Simulation summary

r2SCAN+D3(BJ) run on BiSbTe₃ (space group R3m), free-standing 2D crystal, 2 layers finished: average nearest-neighbour interatomic distance = 3.056 angstrom, thickness between the outermost atoms = 17.88 angstrom, mean spacing of neighbouring layers = 10.43 angstrom
r2SCAN+rVV10 run on Ge₅Si(11-20) surface (space group P3m1), 8.1 Å film, hydrogen-capped (remark: doubtful: it includes the strain energy of another functional's geometry) finished: E_surf with the bulk solid and H₂ molecules as reference states = 0.393 J m⁻²
PBE run on Hf₄AuCu (space group C2/m) finished: length of lattice vector a = 11.88 angstrom, unit cell dimension b = 3.219 angstrom, lattice constant c = 6.433 angstrom, calculated density = 13.66 g/cm^3, average nearest-neighbour interatomic distance = 2.903 angstrom, β angle of the conventional unit cell = 105.6 °
MACE-MPA-0 (machine-learned potential) run on NbFeZn₂(110) surface (space group P4/mmm), 7.7 Å film finished: E_surf = 1.52 J m⁻²
PBE run on β-cobalt aluminide(110) surface, 4.0 Å film finished: average nearest-neighbour interatomic distance = 2.474 angstrom, slab thickness between the outermost nuclei = 2.220 angstrom, shortest interatomic distance d_min = 2.474 angstrom
LDA run on NiBi₂(001) surface (space group C2/m), 21.8 Å film finished: workfunction = 4.19 eV
PET-OMat-S (machine-learned potential) run on ScInN₂ (space group R-3m), point defect Hᵢ⁰, under -2% of biaxial strain in the (0001) plane ({111} on the underlying cubic axes), 28-atom cell, from the pure elements finished: formation energy = 1.63 eV
r2SCAN+D3(BJ) run on HfZrTi₂O₈ (space group Cm), point defect V_{O}⁰ (site 2 of 8), 36-atom cell, from the pure elements (remark: doubtful: it includes the strain energy of another functional's geometry) finished: formation energy = 6.06 eV